Ti4CN2 [I4/mmm, no. 139] / r2SCAN+SOC / heat of formation -1.48 eV/atom
BaMn2SbAs [I4mm] / PBEsol (remark: not the ground state) / heat of formation -0.42 eV/atom
Mg3Sc4Al [P4/mmm, no. 123] / LDA / heat of formation -0.15 eV/atom
Cs2AcLaS3O [Pm, no. 6] / BLYP / heat of formation -2.13 eV/atom
NbVC [Cmmm, no. 65] / r2SCAN+SOC (remark: doubtful: it includes the strain energy of another functional's geometry) / heat of formation -0.54 eV/atom
KNaO [P4/nmm, no. 129] / RPA@r2SCAN / heat of formation -1.32 eV/atom
La3ScS6 [P3m1, no. 156] / PBEsol / heat of formation -2.06 eV/atom
ordered Mg0.5Zn0.5S [R3m, no. 160] / PBEsol / heat of formation -1.10 eV/atom
ordered WSnS0.5Se3.5 [P3m1, no. 156] / vdW-DF-cx (remark: doubtful: it includes the strain energy of another functional's geometry) / heat of formation -0.26 eV/atom
ordered Sn0.25Ge0.125Si0.625 [Cmm2, no. 35] / LDA (remark: doubtful: it includes the strain energy of another functional's geometry) / heat of formation 0.10 eV/atom
ordered Cs0.5Rb1.5Se [P-4m2, no. 115] / HSE06 (remark: doubtful: it includes the strain energy of another functional's geometry) / heat of formation -1.16 eV/atom
Ti3AuN [Pm-3m, no. 221] / HSE06 / heat of formation -1.09 eV/atom